IrY$_{3}$Mg$_{3}$Si$_{2}$ (P$\bar{6}$2m); DFT (PBEsol); near-Fermi-level density of states (DOS, window half-width ≈ 0.2 eV) 0.503 states/eV per atom; VRH shear modulus G 54.39 GPa; polycrystalline Young's modulus (Hill) 133.7 GPa; C$_{11}$ 140.8 GPa; C$_{12}$ 41.68 GPa; C$_{13}$ 59.77 GPa
Mo$_{2}$GeSi$_{3}$ (Cm); HSE06 hybrid DFT; near-Fermi-level density of states (DOS, window half-width ≈ 0.2 eV) 0.054 states/eV per atom
ScYGe$_{2}$ (Amm2); WC; near-Fermi-level density of states (DOS, window half-width ≈ 0.2 eV) 0.528 states/eV per atom; mean carrier speed at the Fermi energy 4.340 10⁵ m/s
Ga$_{2}$Ni$_{2}$LaMg (P$\bar{3}$m1); GAM; near-Fermi-level density of states (DOS, window half-width ≈ 0.2 eV) 0.765 states/eV per atom
Hf$_{4}$CN$_{3}$ (Cmmm), on the lattice of Ti4CN3; HSE06 hybrid DFT; near-Fermi-level density of states (DOS, window half-width ≈ 0.2 eV) 0.186 states/eV per atom
ZrSi2-type HfGe$_{2}$, +1.5% biaxial strain in the (001) plane, other dimensions held; DFT-LDA; near-Fermi-level density of states (DOS, window half-width ≈ 0.2 eV) 0.293 states/eV per atom
ZnLaN (P4$_{2}$/mmc); r2SCAN meta-GGA; near-Fermi-level density of states (DOS, window half-width ≈ 0.2 eV) 0.516 states/eV per atom; Drude ħω_p (rms average over x, y and z) 4.202 eV; bare in-plane plasma frequency ω$_{p}$,ab 4.683 eV; bare c-axis plasma frequency ω$_{p}$,c 3.016 eV; orientation-averaged ρλ product 14.82 10⁻¹⁶ Ω m²; basal-plane resistivity scaling figure of merit (ρ$_{0λ}$) 12.27 10⁻¹⁶ Ω m²
CuMg$_{2}$ (P6$_{3}$/mmc); MS1; near-Fermi-level density of states (DOS, window half-width ≈ 0.2 eV) 0.297 states/eV per atom
Zn$_{3}$AuSc$_{4}$ (P4/mmm); AM05; near-Fermi-level density of states (DOS, window half-width ≈ 0.2 eV) 0.761 states/eV per atom
Ge$_{7}$C (Amm2), +0.8% biaxial strain in the (001) plane; SOGGA; near-Fermi-level density of states (DOS, window half-width ≈ 0.2 eV) 0.143 states/eV per atom; ΔE vs. the undeformed cell 0.925 meV per atom; mean in-plane stress σ$_{∥}$ (positive = tensile) 0.979 GPa
AlMn$_{2}$LaMg (I$\bar{4}$m2); PBEsol+SOC; near-Fermi-level density of states (DOS, window half-width ≈ 0.2 eV) 0.748 states/eV per atom; maximum spin magnetic moment on a single atom 1.140 μ_B; max. abs. orbital moment on a single atom 0.016 μ_B
GeNb$_{3}$C$_{3}$Sn (Pmm2), +1.5% biaxial strain in the (001) plane; r2SCAN-L; near-Fermi-level density of states (DOS, window half-width ≈ 0.2 eV) 0.500 states/eV per atom
Zr$_{2}$CS MAX phase, +3% biaxial strain in the (10-10) plane; AM05; near-Fermi-level density of states (DOS, window half-width ≈ 0.2 eV) 0.211 states/eV per atom
B$_{3}$AlAsSb$_{3}$ (P3m1); r2SCAN+SOC; near-Fermi-level density of states (DOS, window half-width ≈ 0.2 eV) 0.143 states/eV per atom
CrMoCo8 (P4/m); DFT (PBEsol) (remark: doubtful); near-Fermi-level density of states (DOS, window half-width ≈ 0.2 eV) 1.394 states/eV per atom; near-E$_{F}$ spin polarization -23.20 %; VRH shear modulus G 125.3 GPa; polycrystalline Young's modulus (Hill) 319.7 GPa; C$_{11}$ 368.5 GPa; C$_{12}$ 143.2 GPa
Al$_{3}$CuFe$_{2}$ (P4/mmm), +0.75% uniaxial strain along [110]; r2SCAN meta-GGA (remark: doubtful: the cells may be in different spin or electronic states, so their differences needn't come from the stated change); near-Fermi-level density of states (DOS, window half-width ≈ 0.2 eV) 0.627 states/eV per atom; near-E$_{F}$ spin polarization -59.04 %; maximum spin magnetic moment on a single atom 2.033 μ_B; ΔE vs. the undeformed cell 5.377 meV per atom; uniaxial stress σ (positive in tension) -7.461 GPa
PtIrMoW (Pmmm); optPBE-vdW; near-Fermi-level density of states (DOS, window half-width ≈ 0.2 eV) 0.638 states/eV per atom; mean carrier speed at the Fermi energy 4.638 10⁵ m/s
BaLaZn2Ge2 (P-3m1); AM05; near-Fermi-level density of states (DOS, window half-width ≈ 0.2 eV) 0.597 states/eV per atom
Mo3Ru (Immm), on the lattice of Nb3Ru; r2SCAN+SOC; near-Fermi-level density of states (DOS, window half-width ≈ 0.2 eV) 0.987 states/eV per atom; mean carrier speed at the Fermi energy 3.899 10⁵ m/s
Al$_{5}$PtCo$_{4}$ (P4/mmm); DFT-LDA; near-Fermi-level density of states (DOS, window half-width ≈ 0.2 eV) 0.362 states/eV per atom
AlZrSe (P4/nmm), on the lattice of ZrGaSe; MVS; near-Fermi-level density of states (DOS, window half-width ≈ 0.2 eV) 0.456 states/eV per atom
Al$_{2}$CuIr (Cmme); DFT (PBEsol); near-Fermi-level density of states (DOS, window half-width ≈ 0.2 eV) 0.080 states/eV per atom
SnRu$_{2}$Ba (R$\bar{3}$m); r2SCAN+D3(BJ)-ATM; near-Fermi-level density of states (DOS, window half-width ≈ 0.2 eV) 0.517 states/eV per atom; mean carrier speed at the Fermi energy 4.493 10⁵ m/s; near-E$_{F}$ spin polarization 59.38 %; maximum spin magnetic moment on a single atom 0.844 μ_B
Ga$_{2}$Ni$_{2}$YMg (P$\bar{3}$m1); r2SCAN+rVV10; near-Fermi-level density of states (DOS, window half-width ≈ 0.2 eV) 0.580 states/eV per atom